Computed values

compound & space group & case & functional & result \\
\hline
AuBr$_{6}$InRb$_{2}$ & #1 & - & r2SCAN+rVV10 & per-atom electron population of the occupied Rb(4p) states 6.0; occupied Rb 4p band centre relative to the VBM -9.51 eV; per-atom electron population of the occupied Au(5d) states 9.7; occupied Au 5d band centre relative to the VBM -1.99 eV; per-atom electron population of the occupied In(5s) states 0.9; occupied In 5s band centre relative to the VBM -5.70 eV \\
Ir$_{2}$Ni & #164 & - & DFT-r2SCAN & density of states at the Fermi level with spin-orbit coupling 1.09 per eV per atom; E$_{coh}$ (SOC) 5.76 eV atom⁻¹ \\
GeO & Pmn21 & - & r2SCAN+rVV10 & in-plane electron mass 0.40 m0; conduction-band density-of-states effective mass 1.2 m0; N$_{c}$ at 300 K 3.4e+19 per cm³; energy offset of the second conduction band from the first 0.00 eV; hole effective mass m$_{h}$* 0.48 m0; m$_{h}$* (∥ layers) 0.44 m0 \\
BiMn(BO3)2 & P-1 & - & DFT-HSE06 & calculated energy gap 2.36 eV \\
Bi$_{3}$La$_{2}$Sn$_{3}$ & #47 & 119Sn nuclear gamma resonance (NGR) spectrum & r2SCAN+rVV10 & ⟨δ⟩ relative to CaSnO$_{3}$ or SnO$_{2}$ 2.59 mm/s \\
Cd$_{4}$Pt & #229 & - & DFT-r2SCAN & calculated energy gap 0.00 eV \\
CdGe$_{2}$Tm$_{2}$ & #127 & - & DFT-r2SCAN & V/N 21.3 Å³ per atom \\
Ag$_{2}$Cl$_{6}$IrNa & #148 & - & DFT-r2SCAN & principal EFG component V$_{zz}$ at the Na site -0.055 ×10²¹ V/m²; electric field gradient asymmetry η at the sodium nucleus 0.00; magnitude of C$_{Q}$(Na) 0.137 MHz; position of the highest-frequency peak in the sodium NQR spectrum 0.069 MHz; principal EFG component V$_{zz}$ at the Ag site 7.52 ×10²¹ V/m²; electric field gradient asymmetry η at the silver nucleus 0.00 \\